{"compound": "Cs4AgPO4", "space_group": "#14", "method": "TASK", "theoretical band gap [eV]": 2.37}
{"compound": "senarmontite (antimony trioxide)", "experimental value": "band gap = 4.2 eV (senarmontite)", "method": "HSE06", "theoretical band gap [eV]": 4.14}
{"compound": "Th3P4-type Th3Sb4", "method": "r2SCANh", "theoretical band gap [eV]": 0.53}
{"compound": "gold(I) chloride", "space_group": "#138", "method": "r²SCAN", "theoretical band gap [eV]": 2.21}
{"compound": "Cs2Pt3Se4", "space_group": "#69", "method": "HSE06", "theoretical band gap [eV]": 2.16}
{"compound": "Cr3TiO6", "space_group": "#1", "method": "r2SCAN+U", "theoretical band gap [eV]": 1.04}
{"compound": "Rh2SiSe3", "space_group": "#6", "method": "HSE06", "theoretical band gap [eV]": 0.00}
{"compound": "LuYCo4", "space_group": "#164", "system": "no spin", "method": "r²SCAN", "theoretical band gap [eV]": 0.00}